First-principles data

monoclinic HfO2 in P2_1/c, complex of substitutional W on the Hf site and substitutional Al on the Hf site, charge -1, spin 1, about C1 symmetry, nucleus: Hf with 7 O at 2.04 to 2.25 Å, 3.45 Å from the atom with the most spin | hybrid DFT (HSE06) | Voronoi spin population of the atom: 0.005 electrons | d-orbital spin population in the atom's PAW sphere: 0.005 electrons
HfZrO4 in Pc, W on Hf's site, polar orthorhombic phase, Hf and Zr in alternate (001) planes, charge +1, spin 1/2, about C1 symmetry, nucleus: Hf with 7 O at 2.02 to 2.26 Å, 3.79 Å from the atom with the most spin | DD-PBE0 on HSE06 geometries | Voronoi spin population of the atom: 0.003 electrons